Computed values

| compound | symmetry | system | method | remark | result |
|---|---|---|---|---|---|
| Rh | Fm-3m | Al-H pair (Al on Rh's site and interstitial H), 108-site supercell | RPBE on rescaled r2SCAN geometries | not checked against measurements; only an order of magnitude, with no vibrational entropy | common logarithm of the equilibrium pair formation constant at 100 °C (pairs over the product of unbound solutes, each normalised per host atom, at infinite dilution) 1.9; common logarithm of the equilibrium pair formation constant at 400 °C (pairs over the product of unbound solutes, each normalised per host atom, at infinite dilution) 1.7 |
| monoclinic ZrO2 | - | (F_{i} + F_{O}) complex, charge +1, spin 1/2, on the O site with 3 Zr at a mean 2.09 Å, about C1 symmetry, nucleus: Zr with 7 O at 2.06 to 2.27 Å, 2.16 Å from the atom with the most spin | r2SCAN on HSE06 geometries | the isotropic part lacks core polarization; in a test radical the isotropic part was over 25% off the all-electron value | ⁹¹Zr anisotropic hyperfine coupling constant b (A∥ = a + 2b) -0.55 MHz |
| β-Si3N4(0001) surface with 6.0 NH2 and 6.0 NH groups per nm² | - | C atom (in a molecule with no bond to the surface; bonded to 3 H and N; one of 6 alike) of intact adsorbed SiH(NMe2)3, surface coverage 0.67 nm⁻² | r2SCAN ΔSCF on r2SCAN+rVV10 geometries | its lab check passed, but had no case like this | binding energy Eb of the carbon 1s level with respect to the vacuum level of the surface without adsorbates (calibrated to one measured line) 290.12 eV |
| AbbA–BccB–CbbC–BccB-stacked 4L GaSe | - | site letters run upward through the stack, cations lowercase and anions uppercase | DFT-LDA | not checked against measurements | a (fixed at the monolayer value) 3.706 Å; potential step (top vacuum minus bottom vacuum) -30.5 mV; out-of-plane polarization P_2D (positive upward) -0.270 pC/m |
| amorphous 10:1:1 indium-gallium-zinc oxide | - | O atom (bonded to 4 In; to 3 In without the defect; 3.22 Å from the defect) at interstitial H (charge -1; as a hydroxyl; nearest metals In at 2.4 Å, In at 2.5 Å, In at 2.7 Å, In at 2.9 Å and Ga at 3.2 Å) | LAK on r2SCAN geometries | such values missed their lab check; a learned potential made the glass; it may ionize in a larger cell; metals trap two of the electrons, and in HSE06 such forms are almost never as stable as charge +1; includes a lasting rearrangement of the glass | electric quadrupole coupling constant C_Q of the O-17 nucleus -1.84 MHz |
| amorphous 1:2:1 indium-gallium-zinc oxide | - | O atom (bonded to 1 In, 2 Ga and 1 Zn at 1.88 to 2.22 Å), defect-free quenched configuration #8 | r2SCAN with semicore states | such values missed their lab check; a learned potential made the glass | electric quadrupole coupling constant C_Q of the O-17 nucleus 2.25 MHz |
| monoclinic HfO2 | P21/c | Sr on Hf's site next to interstitial Li, net spin 0 μB at charge +1 and 1 μB at charge 0 | HSE | one charge is never the lowest (negative U); the carrier changes its orbital on the way; one vibration describes it poorly; from an extrapolated curve; such barriers missed their lab check, and real ones can be far lower | classical barrier for electron capture at charge state +1 (configuration-coordinate diagram) 0.00 eV; electron capture barrier from Marcus theory (initial charge state +1) 0.07 eV |
| Ga vacancy near the Si3N4/Al0.25Ga0.75N interface, polar faces | - | distance into Al0.25Ga0.75N from interface 1 of 5.8 Å, interface 1 being the metal-polar (0001) face of Al0.25Ga0.75N against Si3N4, neighbours 4 N | HISS | one site in one model; shallow levels aren't counted; the defect moves or rebonds away from this site; a broken-symmetry spin state | thermodynamically stable charge state for EF at the Al0.25Ga0.75N valence band maximum 4 e; stable charge q at the Al0.25Ga0.75N conduction-band edge Fermi level position -3 e |